Crystal	Symmetry	Case	Functional	Remark	Result
Ge2Si	I4/mmm	relaxed from I4/mmm	AM05	-	density of states within about 0.2 eV of the Fermi level 0.421 states/eV per atom; mean Fermi velocity 11.88 10⁵ m/s
MnFe2Si	Fm-3m	-2% biaxial strain in the (001) plane	DFT-r2SCAN	-	density of states within about 0.2 eV of the Fermi level 0.875 states/eV per atom; mean Fermi velocity 3.129 10⁵ m/s; spin polarisation near the Fermi level -27.71 %; largest spin moment on one atom 2.561 μB
CoAu5In2Bi2 intermetallic	P3m1	-	mBEEF	doubtful	density of states within about 0.2 eV of the Fermi level 0.419 states/eV per atom
Ir6NiRu intermetallic	Cmmm	+2.4% (001) biaxial strain	DFT-r2SCAN	doubtful: the average over energy may be far from the value at the Fermi level itself, and can even change the other way	density of states within about 0.2 eV of the Fermi level 1.121 states/eV per atom
Mo3Ir2Cu3 intermetallic	R32	-	r2SCAN+rVV10	-	density of states within about 0.2 eV of the Fermi level 0.678 states/eV per atom
La2HfRh4Ge3 (lanthanum hafnium rhodium germanide)	P-4m2	+2% (100) biaxial strain	r2SCAN-L	-	density of states within about 0.2 eV of the Fermi level 0.544 states/eV per atom
ScPTe	P4/nmm	on the lattice of ScAsTe	r2SCAN+SOC	-	density of states within about 0.2 eV of the Fermi level 0.394 states/eV per atom
W3Mo3Pt2 intermetallic	P-4m2	-2.4% (001) biaxial strain	LAK	-	density of states within about 0.2 eV of the Fermi level 0.698 states/eV per atom